DFT results

According to HSE06 (relaxed in HSE06), N on O's site in amorphous In-Ga-Zn oxide (In:Ga:Zn = 3:1:1) (at an O site originally bonded to Ga at 1.86 Å, Zn at 2.06 Å, In at 2.34 Å, In at 2.48 Å) (remark: a learned potential made the glass; not checked against measurements, and a related check on crystals missed; one site in one model) has an O vacancy filling energy relative to ½N2 (q = 0 empty, q = -1 filled, EF at the CBM, negative if exothermic) of 0.67 eV and an O vacancy filling energy relative to ½N2 (q = +2 empty, q = -1 filled, EF at the CBM, negative if exothermic) of 2.34 eV.
According to r²SCAN, an In atom (bonded to 5 O; 3.58 Å from the defect) at an O vacancy holding one H (charge +1; as H on metal; the missing O was bonded to 1 In, 2 Ga and 1 Zn; nearest metals Ga at 1.8 Å, Zn at 2.0 Å, Ga at 2.3 Å, In at 2.6 Å and In at 3.3 Å) in amorphous In-Ga-Zn-O (In:Ga:Zn = 2:1:3) (remark: not checked against measurements; a learned potential made the glass; without the cell's charged background, about 0.2 eV higher per unit of positive charge; with the core hole its sign may differ) has an initial-state ΔBE(In 1s) vs. the In mean in the defect-free film of 0.17 eV and an initial-state chemical shift of the In 1s XPS binding energy from the same atom's defect-free value of 0.00 eV.
At the ωB97X-D3(BJ) level, gaseous OsCl4 (name: osmium tetrachloride) (remark: a ground state's spin is unsure) shows a q_Hirshfeld(Os) of 0.47 e, a Hirshfeld charge per Cl atom of -0.12 e, a Hirshfeld spin population on the Os atom of 2.85 and a spin population (Hirshfeld) of each chlorine atom of 0.29.
At the r2SCAN with semicore states level, an O atom (bonded to 1 In, 2 Ga and 1 Zn at 1.84 to 2.27 Å) in amorphous InGaZnO4 of low density (5.53 g/cm³) (defect-free, quenched sample 1) (remark: such values missed their lab check; a learned potential made the glass) shows a ¹⁷O quadrupole coupling C_Q (eQV_zz/h) of -2.99 MHz.